{"compound": "theta-copper dialuminide (211)", "method": "r²SCAN", "surface energy [J/m²]": 1.2}
{"compound": "Sr4As2O(001) [I4/mmm] with a Hf2N2S(01-11) [P-3m1] overlayer", "method": "r2SCAN+rVV10 with HSE06 band edges", "hole barrier from Hf2N2S into Sr4As2O [eV]": -0.813, "electron barrier from Sr4As2O into Hf2N2S [eV]": -0.811}
{"compound": "Ta2C(0001) [P-3m1]/B6P(01-12) [R-3m] stack", "method": "r2SCAN+rVV10", "remark": "this method failed a lab check: work of separation", "interfacial work of separation [J/m²]": 5.03}
{"compound": "P43212 ZnP2(001) on Ima2 Ca2Al2O5(010)", "method": "r2SCAN+rVV10", "interfacial work of separation [J/m²]": 1.09, "smallest cross-interface atomic separation [Å]": 1.93, "interface dipole potential [eV]": 0.147}
{"compound": "AgCuS(110) [Cmcm]/La3TaO7(100) [Cmcm] stack, fit 3", "method": "r2SCAN+rVV10", "interfacial work of separation [J/m²]": 1.12, "smallest cross-interface atomic separation [Å]": 1.98, "interface dipole potential [eV]": 3.58}
{"compound": "Si/SiGe (28.125% Ge) interface, coherently strained to (001)-oriented Si", "method": "HSE06 + SOC", "electron barrier from Si into Si0.71875Ge0.28125 [eV]": 0.0887, "hole barrier from Si into Si0.71875Ge0.28125 [eV]": -0.296, "calculated band gap E_g of Si [eV]": 1.12, "calculated band gap E_g of Si0.71875Ge0.28125 [eV]": 0.916}
{"compound": "InGaN (12.5% In)/AlGaN (31.25% Al) interface, coherently strained to (0001)-oriented GaN", "method": "HSE06 + SOC", "remark": "this method failed a lab check: barrier for holes", "hole barrier from In0.125Ga0.875N into Al0.3125Ga0.6875N [eV]": 0.370}
{"compound": "aluminum oxyfluoride", "space_group": "Pnma", "method": "r²SCAN", "mean atomic volume [Å3/atom]": 10}